Calculated properties

We ran G0W0@r2SCAN on γ-PdCl$_2$ (start: r²SCAN) and found that its lowest direct E$_g$^QP (G0W0 from r2SCAN) is 2.37 eV and its difference between the direct and fundamental band gaps (G0W0 from r2SCAN) is 0.33 eV.
When LuAgSe2 (space group P-3m1) (start: r²SCAN) is calculated with G0W0@r2SCAN, the lowest direct E$_g$^QP (G0W0 from r2SCAN) is 2.64 eV and the difference between the direct and fundamental band gaps (G0W0 from r2SCAN) is 0.44 eV.
When BiHfTaO$_6$ (space group Pna2$_1$) (start: r²SCAN) is calculated with G0W0@r2SCAN, the lowest direct E$_g$^QP (G0W0 from r2SCAN) is 5.35 eV and the difference between the direct and fundamental band gaps (G0W0 from r2SCAN) is 0.23 eV.
When WO$_3$ (space group Ibam) (start: r²SCAN) is calculated with G0W0@r2SCAN, the lowest direct E$_g$^QP (G0W0 from r2SCAN) is 2.54 eV and the difference between the direct and fundamental band gaps (G0W0 from r2SCAN) is 0.00 eV. In experiments on WO3 (P21/c), the smallest direct gap is 3.5 eV (direct optical gap, photoelectrochemical).
When K$_3$BS$_3$ (space group R3m) is calculated with G0W0@r2SCAN, the lowest direct E$_g$^QP (G0W0 from r2SCAN) is 4.88 eV and the difference between the direct and fundamental band gaps (G0W0 from r2SCAN) is 0.66 eV.
We ran G0W0@r2SCAN on LiBePO$_4$ (space group I$\bar{4}$) and found that its lowest direct E$_g$^QP (G0W0 from r2SCAN) is 10.89 eV and its difference between the direct and fundamental band gaps (G0W0 from r2SCAN) is 0.50 eV.
We ran G0W0@r2SCAN on CsAsF$_6$ (space group R$\bar{3}$) and found that its lowest direct E$_g$^QP (G0W0 from r2SCAN) is 11.45 eV and its difference between the direct and fundamental band gaps (G0W0 from r2SCAN) is 0.10 eV.
We ran G0W0@r2SCAN on Na3As-type Na$_3$P (start: r²SCAN) and found that its lowest direct E$_g$^QP (G0W0 from r2SCAN) is 1.57 eV and its difference between the direct and fundamental band gaps (G0W0 from r2SCAN) is 0.00 eV.
We ran G0W0@r2SCAN on RhPSe (space group Pca2$_1$) and found that its lowest direct E$_g$^QP (G0W0 from r2SCAN) is 2.20 eV and its difference between the direct and fundamental band gaps (G0W0 from r2SCAN) is 0.42 eV.
We ran G0W0@r2SCAN on RbLuSe$_2$ (space group R$\bar{3}$m) and found that its lowest direct E$_g$^QP (G0W0 from r2SCAN) is 4.34 eV and its difference between the direct and fundamental band gaps (G0W0 from r2SCAN) is 0.79 eV.
When BaGa2SnSe6 (space group P1) (start: r²SCAN) is calculated with G0W0@r2SCAN, the lowest direct E$_g$^QP (G0W0 from r2SCAN) is 2.89 eV and the difference between the direct and fundamental band gaps (G0W0 from r2SCAN) is 0.00 eV. As measured, BaGa2SnSe6 (trigonal, R3) has a band gap of 1.95 eV.
When Cs$_2$OsO$_4$Cl$_2$ (space group R3m) (start: r²SCAN) is calculated with G0W0@r2SCAN, the lowest direct E$_g$^QP (G0W0 from r2SCAN) is 4.61 eV and the difference between the direct and fundamental band gaps (G0W0 from r2SCAN) is 0.00 eV.
When CaMg4ZnP4 (space group P3m1) (start: r²SCAN) is calculated with G0W0@r2SCAN, the lowest direct E$_g$^QP (G0W0 from r2SCAN) is 2.63 eV and the difference between the direct and fundamental band gaps (G0W0 from r2SCAN) is 0.27 eV.
When Rb2O (space group Pnma) (start: r²SCAN) is calculated with G0W0@r2SCAN, the lowest direct E$_g$^QP (G0W0 from r2SCAN) is 3.79 eV and the difference between the direct and fundamental band gaps (G0W0 from r2SCAN) is 0.00 eV.
We ran G0W0@r2SCAN on ReNCl$_4$ (space group I4) and found that its lowest direct E$_g$^QP (G0W0 from r2SCAN) is 2.37 eV and its difference between the direct and fundamental band gaps (G0W0 from r2SCAN) is 0.13 eV.
When Sr$_2$CO$_4$ (space group Pnma) is calculated with G0W0@r2SCAN, the lowest direct E$_g$^QP (G0W0 from r2SCAN) is 8.41 eV and the difference between the direct and fundamental band gaps (G0W0 from r2SCAN) is 0.00 eV.
We ran G0W0@r2SCAN on Li3TaSe4 (space group P-43m) (start: r²SCAN) and found that its lowest direct E$_g$^QP (G0W0 from r2SCAN) is 4.96 eV and its difference between the direct and fundamental band gaps (G0W0 from r2SCAN) is 0.33 eV.
When KNaSiF$_6$ (space group Pna2$_1$) (start: r²SCAN) is calculated with G0W0@r2SCAN, the lowest direct E$_g$^QP (G0W0 from r2SCAN) is 12.70 eV and the difference between the direct and fundamental band gaps (G0W0 from r2SCAN) is 0.03 eV.
When RbPt$_2$Se$_3$ (space group R$\bar{3}$m) is calculated with G0W0@r2SCAN, the lowest direct E$_g$^QP (G0W0 from r2SCAN) is 1.74 eV and the difference between the direct and fundamental band gaps (G0W0 from r2SCAN) is 0.00 eV.
When SmZnPO (space group R-3m) is calculated with G0W0@r2SCAN (remark: 4f levels left out), the lowest direct E$_g$^QP (G0W0 from r2SCAN) is 2.30 eV and the difference between the direct and fundamental band gaps (G0W0 from r2SCAN) is 0.02 eV.
When IrP$_3$H$_3$ (space group C2/m) (start: r²SCAN) is calculated with G0W0@r2SCAN, the lowest direct E$_g$^QP (G0W0 from r2SCAN) is 2.78 eV and the difference between the direct and fundamental band gaps (G0W0 from r2SCAN) is 0.44 eV.
When tetragonal double perovskite Ba$_2$HoTaO$_6$ is calculated with G0W0@r2SCAN (remark: 4f levels left out), the lowest direct E$_g$^QP (G0W0 from r2SCAN) is 5.63 eV and the difference between the direct and fundamental band gaps (G0W0 from r2SCAN) is 0.04 eV.
When RbInH$_2$ (space group Cmcm) is calculated with G0W0@r2SCAN, the lowest direct E$_g$^QP (G0W0 from r2SCAN) is 1.97 eV and the difference between the direct and fundamental band gaps (G0W0 from r2SCAN) is 0.02 eV.
We ran G0W0@r2SCAN on TlRa$_2$TaO$_6$ (space group Fm$\bar{3}$m) (start: r²SCAN) and found that its lowest direct E$_g$^QP (G0W0 from r2SCAN) is 4.01 eV and its difference between the direct and fundamental band gaps (G0W0 from r2SCAN) is 0.09 eV.